Q: What does r2SCAN+D4 give for F2H2Si in #14?
A: The net spin moment is 0.0 Bohr magnetons per atom.

Q: What does r²SCAN give for NiFeBO4 in Pnma?
A: The max. atomic moment is 3.83 μ_B, the magnetization is 0.00 T and the FM stabilisation energy against the most favourable competing order is -111 meV per magnetic atom.

Q: What does DD-RSH-CAM with spin-orbit coupling give for InSe3Si in #148?
A: The theoretical E_gap is 1.9 eV.

Q: What does r2SCAN, from the elastic constants give for NiP2Rb2 in #63?
A: The longitudinal sound velocity v_l (polycrystalline average) is 3.44 km s⁻¹, the transverse elastic wave velocity v_t of the polycrystalline material is 1.95 km s⁻¹ and the Debye temperature (T_D) derived from the elastic tensor is 212 K.

Task: estimate the r²SCAN result for Ge6Mn6Nb in #71.
Answer: max. atomic moment 2.46 μ_B, magnetization 0.88 T, absolute DOS spin polarization at E_F 18 % and FM stabilisation energy against the most favourable competing order 32.9 meV per magnetic atom

Task: estimate the r2SCAN+U result for Ba2MoO6Pr in #12.
Answer: volume 16 Å³ per atom

Task: estimate the r2SCAN+rVV10 result for CsF2O2Ta in #189.
Answer: net spin moment 0.0 Bohr magnetons per atom

Q: What does HSE06 give for AlLi3P2 in #72?
A: The net spin moment is 0.0 Bohr magnetons per atom.

Task: estimate the r2SCAN+rVV10 result for Cs3Sb2Te3 in R3.
Answer: mass density 4.38 g/cc, decomposition energy (negative if stable) 75 meV/atom and cohesive energy 2.71 eV atom⁻¹

Q: What does r²SCAN give for SrIr2Ge2 in I4/mmm?
A: The volume is 19 Å³ per atom.

Task: estimate the r2SCAN+U result for Rb13Fe4O17 in P1.
Answer: mass density 3.82 g/cc and decomposition energy (negative if stable) 31 meV/atom

Q: What does HSE06 give for K2NiCl6 in P-3m1?
A: The theoretical E_gap is 1.6 eV.

Task: estimate the r2SCANh result for FeLuO3 in #63.
Answer: net spin moment 0.0 Bohr magnetons per atom
Measurements on FeLuO3 (orthoferrite, Pnma) find a saturation moment per atom of 0.0108 μB (in a saturating field, weak ferromagnetic moment of canted antiferromagnet).

Task: estimate the r²SCAN result for B2NiV in #62.
Answer: shear modulus 168.3 GPa and Young's modulus 420 GPa

Task: estimate the r2SCAN+U result for F8Li2Ni3 in #53.
Answer: mass density 3.95 g/cc and decomposition energy (negative if stable) 92 meV/atom

Q: What does r2SCAN+U give for Ba3CoFeO7 in #8?
A: The formation energy from the elements is -2.1 eV atom⁻¹.